Calculated properties

At the DFT (PBEsol) level, substitutional nickel on the manganese site (Ni<sub>Mn</sub>) (site 1 of 2) in YScMn<sub>2</sub>CSi<sub>2</sub> (space group Cm, #8) (sublattice concentration 1/8) shows a substitution energy E<sub>sub</sub> of -0.22 eV.

At the r²SCAN+D3(BJ) level, substitutional hafnium on the yttrium site (Hf<sub>Y</sub>) in YSc<sub>2</sub> (space group P-3m1, #164) (sublattice concentration 1/9) shows a substitution energy E<sub>sub</sub> of 0.15 eV.

At the rev-vdW-DF2 level, substitutional sodium on the calcium site (Na<sub>Ca</sub>) in CaCuBN (space group P4/nmm, #129) (sublattice concentration 1/8) (remark: doubtful: it includes the strain energy of another functional's geometry) shows a substitution energy E<sub>sub</sub> of 2.10 eV.

At the PET-OMat-S (machine-learned potential) level, substitutional cadmium on the gallium site (Cd<sub>Ga</sub>) (4-fold site) in Ga<sub>3</sub>S<sub>4</sub> (space group I4<sub>1</sub>/amd, #141) (sublattice concentration 1/12) shows a substitution energy E<sub>sub</sub> of -0.49 eV.

According to DFT (PBEsol), substitutional yttrium on the tungsten site (Y<sub>W</sub>) in D019 WIr<sub>3</sub> (sublattice concentration 1/6) has a substitution energy E<sub>sub</sub> of -0.39 eV.

At the HSE06 hybrid DFT level, substitutional zirconium on the yttrium site (Zr<sub>Y</sub>) (site 1 of 2) in Y<sub>3</sub>Sc<sub>2</sub>InN<sub>6</sub> (space group C2/m, #12) (sublattice concentration 1/9) shows a substitution energy E<sub>sub</sub> of -0.35 eV.

At the r2SCAN meta-GGA level, substitutional molybdenum on the scandium site (Mo<sub>Sc</sub>) in delafossite ScCuO<sub>2</sub> (space group R-3m, #166) (sublattice concentration 1/7) shows a substitution energy E<sub>sub</sub> of 5.43 eV.

According to r²SCAN+rVV10, Li substituting for Mn in B2 NiMn (space group Pm-3m) (1 in 16) has a substitution energy E<sub>sub</sub> of 0.52 eV.

According to r²SCAN+D3(BJ)-ATM, substitutional hafnium on the titanium site (Hf<sub>Ti</sub>) (site 2 of 2) in La<sub>4</sub>Ti<sub>3</sub>O<sub>12</sub> (space group R-3, #148) (sublattice concentration 1/6) has a substitution energy E<sub>sub</sub> of -0.57 eV.

According to HSE06 hybrid DFT, substitutional molybdenum on the scandium site (Mo<sub>Sc</sub>) in LaSc<sub>2</sub>O<sub>4</sub> (space group I4<sub>1</sub>/amd, #141) (sublattice concentration 1/8) has a substitution energy E<sub>sub</sub> of 2.75 eV.

According to PET-OMat-S (machine-learned potential), substitutional arsenic on the selenium site (As<sub>Se</sub>) (site 2 of 3) in Zn<sub>6</sub>SSe<sub>5</sub> (space group Pmm2, #25) (sublattice concentration 1/10) has a substitution energy E<sub>sub</sub> of 1.77 eV.

At the r2SCAN meta-GGA level, substitutional hafnium on the cadmium site (Hf<sub>Cd</sub>) in Cd<sub>2</sub>GeAs<sub>4</sub> (space group Pnma, #62) (sublattice concentration 1/8) (remark: doubtful) shows a substitution energy E<sub>sub</sub> of 0.23 eV.

At the DFT (PBEsol) level, substitutional iridium on the scandium site (Ir<sub>Sc</sub>) in zircon-type ScVO<sub>4</sub> (space group I4<sub>1</sub>/amd, #141) (sublattice concentration 1/6) shows a substitution energy E<sub>sub</sub> of 9.64 eV.

At the r2SCAN meta-GGA level, substitutional silver on the vanadium site (Ag<sub>V</sub>) in rutile VO<sub>2</sub> (space group P4<sub>2</sub>/mnm, #136) (sublattice concentration 1/8) (remark: doubtful) shows a substitution energy E<sub>sub</sub> of 6.43 eV.

At the WC level, S substituting for Br (site 1 of 2) in CsYIn2Br6 (space group R3) (1 in 18) (remark: doubtful: it includes the strain energy of another functional's geometry) shows a substitution energy E<sub>sub</sub> of 1.48 eV.

At the vdW-DF-C09 level, substitutional tungsten on the hafnium site (W<sub>Hf</sub>) in HfTi<sub>5</sub>N<sub>5</sub> (space group C2/m, #12) (sublattice concentration 1/4) (remark: doubtful: it includes the strain energy of another functional's geometry) shows a substitution energy E<sub>sub</sub> of 3.25 eV.

According to DFT (PBEsol), substitutional indium on the zinc site (In<sub>Zn</sub>) in LaHg<sub>2</sub>Zn (space group Fm-3m, #225) (sublattice concentration 1/8) (remark: doubtful) has a substitution energy E<sub>sub</sub> of -0.42 eV.

According to r2SCAN meta-GGA, substitutional sodium on the lithium site (Na<sub>Li</sub>) (site 2 of 2) in wurtz-kesterite Li<sub>2</sub>CoSnS<sub>4</sub> (sublattice concentration 1/8) has a substitution energy E<sub>sub</sub> of 0.40 eV.

At the r2SCAN meta-GGA level, Ni substituting for Mg in MgAl2O4 (space group Cmcm) (1 in 6) shows a substitution energy E<sub>sub</sub> of 4.11 eV.

According to r2SCAN meta-GGA, Au substituting for Pt (next to 12 Pt) in Pt7Cu (space group Fm-3m) (1 in 28) has a substitution energy E<sub>sub</sub> of 0.54 eV.

At the DFT-LDA level, Ge substituting for Al (site 1 of 2) in Al (space group P4132) (1 in 40) (remark: doubtful: it includes the strain energy of another functional's geometry) shows a substitution energy E<sub>sub</sub> of 0.19 eV.

At the r²SCAN+D3(BJ) level, substitutional strontium on the barium site (Sr<sub>Ba</sub>) in K2NiF4-type Ba<sub>2</sub>ZrO<sub>4</sub> (sublattice concentration 1/10) shows a substitution energy E<sub>sub</sub> of 0.09 eV.

At the r²SCAN+rVV10 level, substitutional bismuth on the ruthenium site (Bi<sub>Ru</sub>) (site 1 of 2) in Ba<sub>4</sub>Ru<sub>3</sub>O<sub>10</sub> (space group Cmce, #64) (sublattice concentration 1/6) (remark: doubtful: it includes the strain energy of another functional's geometry) shows a substitution energy E<sub>sub</sub> of 1.88 eV.

At the DFT (PBEsol) level, substitutional germanium on the antimony site (Ge<sub>Sb</sub>) (site 2 of 3) in Ba<sub>2</sub>PdCu<sub>3</sub>Sb<sub>4</sub> (space group C222, #21) (sublattice concentration 1/12) shows a substitution energy E<sub>sub</sub> of 0.27 eV.